First-principles data

| compound | case | theory | remark | minimum bond length from adsorbed-species titanium to surface aluminum [Å] | minimum bond length from adsorbed-species carbon to surface aluminum [Å] | maximum Ti-C bond length within the adsorbate [Å] | longest carbon-carbon bond length in the adsorbate [Å] |
|---|---|---|---|---|---|---|---|
| Ti(cyclo[CCHCHCHCH]) adsorbed on Al-terminated γ-TiAl(110) precovered with 15.3 Al per nm² | slab area 1.37 × 10⁻¹⁴ cm² per cell | rev-vdW-DF2 | the surface itself rearranges; the layer rearranges into a higher form than its reference, and a lower one may exist | 2.69 | 1.99 | 2.38 | 1.44 |